First-principles data

| Crystal | Functional | Remark | Result |
|---|---|---|---|
| the gas-phase reaction SiH3Cl → SiH2 + HCl | ωB97M(2)//ωB97M-V | not checked against measurements; the saddle lies below the separated products | activation enthalpy at 298 K (one step) 310.4 kJ/mol |
| gas-phase oxidative addition Mo(CH2CHCH2)Cp(CO) + CH3CH2I → Mo(CH2CHCH2)(C2H5)CpI(CO) | r2SCAN-D4//ωB97X-D3(BJ) | the same calculation in ωB97M-V missed its lab check on activation energies; backside and radical paths weren't searched | activation enthalpy at 298 K (from separated reactants, singlet path) 38.1 kJ/mol |